DFT results

r²SCAN predicts that LaMgAg [P-6m2] has an average Bader charge of La of 1.00 e, an average Bader charge of Mg of 0.84 e and an average Bader charge of Ag of -1.84 e.